Calculated properties

compound  system  functional  Δμz per cell at the TS relative to the surface before reaction (z along the outward normal) [e Å]  Hirshfeld partial charge of the reacting Si at the TS [e]  Hirshfeld partial charge of the reacting H at the TS [e]  Hirshfeld partial charge of the reacting Sn at the TS [e]  change in the outward cell dipole on forming the adsorbed products, relative to the surface before the step [e Å]
Si(111) with hydrogen termination  reaction SnCl2(g) + H* → SnHCl2* (insertion in a surface bond) at a surface Si atom, 1.15 nm² cell  r2SCAN+rVV10  -0.54  0.06  -0.10  0.33  -0.41